With GGA-PBE, we obtain for AlGaO3 in R32 an average electron effective mass of 0.30 mₑ.
With GGA-PBEsol, we obtain for Zr3MoC4 in C2/m (+1.5% uniaxial strain along [001]) a lattice constant a of 10.71 Å, a unit-cell parameter b of 3.224 Å, a c of 5.679 Å, a volumetric mass density of 7.194 g/cc, a mean nearest-neighbour distance of 2.257 Å and a smallest first-neighbour distance of carbon of 2.231 Å.
Calculations on ScAlN2 in C2/m (+2% biaxial strain in the (001) plane) with HSE06 yield a computed direct band gap of 2.728 eV.
With GGA-PBE, we obtain for O6SnSr2Ta in C2/m a heat of formation of -2.56 eV/atom.
Calculations on InScN2 in P3m1 with MACE-MPA-0 (machine-learned potential) yield an elastic modulus C44 of 83.74 GPa, a ν_VRH of 0.250, a longitudinal wave velocity of the polycrystalline aggregate of 6.927 km s⁻¹, a polycrystalline transverse sound velocity of 3.999 km s⁻¹ and a θ_D from elastic constants of 573.3 K.
With mBJ, we obtain for B2PbS7Sc2 in R32 an average electron effective mass of 2.46 mₑ.
With PBE+D3(BJ), we obtain for Bi3SbSeTe5 in Cm (under biaxial strain of -1% in the (100) plane) a lattice constant a of 20.36 Å, a unit-cell parameter b of 4.269 Å, a c of 7.404 Å, a volumetric mass density of 7.617 g/cc, a mean nearest-neighbour distance of 3.006 Å and a smallest first-neighbour distance of selenium of 2.838 Å.
With LDA, we obtain for CdMnTe2 in P-3m1 an avg. Fermi velocity v_F of 3.711 10⁵ m/s, a near-E_F spin polarization of -10.04 % and a largest on-site spin moment of 3.814 μB.
Calculations on O2Se2TaV in Cmmm with r²SCAN (remark: doubtful: it includes the strain energy of another functional's geometry) yield a heat of formation of -1.70 eV/atom.
Calculations on O3RuSr in P4/mbm with SCAN (remark: doubtful) yield a near-E_F spin polarization of -97.68 %.
Calculations on Cl6InKLiRb in F-43m with PBEsol+D3 (remark: doubtful: it includes the strain energy of another functional's geometry) yield a heat of formation of -1.95 eV/atom.
Calculations on Sn2CO2 in I-4m2 with PBE+D3(BJ) yield a heat of formation of -0.48 eV/atom.